First-principles data

Calculations on Ruddlesden-Popper distrontium titanate ((001) plane strained biaxially by -2%) with PBEsol yield a strain normal to the (001) plane of 1.377 %.
Calculations on 3R-tungsten disulphide (space group R3m, no. 160) with HSE06@PBE yield a calculated band gap of 1.47 eV. In experiments on WS2 (R3m), the optical gap is 2.07 eV (3R).
With PET-OMAD-S (machine-learned potential), we obtain for ordered Ga0.5In0.5N (space group P-4m2, no. 115) an energy of formation of -0.26 eV/atom.
With EAM (force field), we obtain for PtAlCu2 (space group I-4m2, no. 119) (remark: without LO-TO splitting) a top optical phonon of 304 cm-1.